Computed values

## La5Pt2O12 [C2/m, #12]
r2SCAN results
shear modulus of elasticity: 53 GPa
Young's modulus E: 140 GPa

## Zn2Al2S5 [P21, #4]
r2SCAN results
shear modulus of elasticity: 30 GPa
Young's modulus E: 74 GPa

## TcGaSi [I4mm, #107]
r2SCAN results
shear modulus of elasticity: 159 GPa
Young's modulus E: 377 GPa

## RbInSb [C2/m, #12]
r2SCAN+rVV10 results
shear modulus of elasticity: 15 GPa
Young's modulus E: 38 GPa

## Tm4Ir7Ge6 [Im-3m, #229]
r2SCAN results
shear modulus of elasticity: 110 GPa
Young's modulus E: 274 GPa

## SrAs2S4 [P1]
r2SCAN results
shear modulus of elasticity: 10 GPa
Young's modulus E: 25 GPa

## CaGeSe2 [R-3m, #166]
r2SCAN+rVV10 results
shear modulus of elasticity: 38 GPa
Young's modulus E: 94 GPa

## Nb5Al2C3 [R-3m, #166]
r2SCAN results
shear modulus of elasticity: 134 GPa
Young's modulus E: 330 GPa

## Hf5Te4 [I4/m, #87]
r2SCAN+rVV10 results
shear modulus of elasticity: 40 GPa
Young's modulus E: 104 GPa

## TaVW [Imma, #74]
r2SCAN results
shear modulus of elasticity: 103 GPa
Young's modulus E: 271 GPa

## orthorhombic calcium manganese oxide
r2SCAN+U+rVV10 results
shear modulus of elasticity: 116 GPa
Young's modulus E: 292 GPa

## KLi3Al4Se6 [C2/m, #12]
r2SCAN+rVV10 results
shear modulus of elasticity: 21 GPa
Young's modulus E: 52 GPa

## lanthanum oxytelluride (La2O2Te) [I4/mmm, #139]
r2SCAN+rVV10 results
shear modulus of elasticity: 38 GPa
Young's modulus E: 99 GPa

## Ba3Ga3N5 [C2/c, #15]
PBEsol results
shear modulus of elasticity: 31 GPa
Young's modulus E: 82 GPa

## LuRh3C [Pm-3m, #221]
r2SCAN results
shear modulus of elasticity: 90 GPa
Young's modulus E: 239 GPa

## La4SnTe3 [Pm-3m]
r2SCAN+rVV10 results
shear modulus of elasticity: 30 GPa
Young's modulus E: 77 GPa

## Nb2Se [C2/m, #12]
r2SCAN results
shear modulus of elasticity: 59 GPa
Young's modulus E: 155 GPa

## ordered Sr0.75Ca0.25S [Cmmm, #65]
r2SCAN+rVV10 results
shear modulus of elasticity: 38 GPa
Young's modulus E: 92 GPa

## Ge2P2S6 [R-3]
r2SCAN+rVV10 results
shear modulus of elasticity: 8 GPa
Young's modulus E: 21 GPa

## Ag8In3 [C2/m]
r2SCAN results
shear modulus of elasticity: 21 GPa
Young's modulus E: 59 GPa

## Sc4As3 [I-43d, #220]
r2SCAN results
shear modulus of elasticity: 48 GPa
Young's modulus E: 123 GPa

## Sc2Ni12P7 [P-6, #174]
r2SCAN results
shear modulus of elasticity: 74 GPa
Young's modulus E: 198 GPa

## Sc3Ni6Ge2 [Im-3m, #229]
r2SCAN results
shear modulus of elasticity: 75 GPa
Young's modulus E: 191 GPa

## ordered GaSe0.5S2.5 [P1, #1]
r2SCAN+rVV10 results
shear modulus of elasticity: 14 GPa
Young's modulus E: 33 GPa